| compound | symmetry | system | functional | mean radial shift ⟨Δr⟩ of the defect's first neighbours (negative if inward) [angstrom] | maximum displacement of a host atom from its unrelaxed position [angstrom] |
|---|---|---|---|---|---|
| GaAl₅P₆ | P3m1 | neutral Al on the P site (AlP) (site 5 of 6), simulation box of 36 atoms | DFT-PBEsol | 0.124 | 0.241 |